Computed values

Calculations on a carbon-on-nitrogen substitution in β-Si₃N₄ (space group P6₃/m) (charge +1, C3 symmetry, atom: the defect's C, with 1 N and 3 Si as neighbours) with HSE06 at r2SCAN's lattice yield an Einstein frequency along the stiffest axis (all other atoms fixed) of 814 1/cm. Calculations on a freestanding (010)-oriented ZrO₂ thin film 6 cation layers thick, cut from the ferroelectric orthorhombic Pca2_1 phase (polarization along c, chlorine substituted for oxygen 2:1 on both surfaces, 1 O replaced per surface per 27 Å² cell) with r2SCAN on r2SCAN+rVV10 geometries (remark: not checked against measurements) yield a surface energy γ (mean of both faces, relative to the crystal and free HCl and H2O at 0 K) of 0.98 J m⁻², an E − E_ref (ref.: bulk monoclinic P21/c with isolated HCl and H₂O at 0 K) of 324.0 meV per cation, a parent-crystal ΔE vs. bulk monoclinic (P21/c) of 50.0 meV per cation, a substitution energy per O replaced with 2 Cl, relative to the clean slab, with HCl as reactant and H₂O as by-product (negative if exothermic) of -1.472 eV and an absolute value of the vacuum-level discontinuity across the film of 0.00 eV.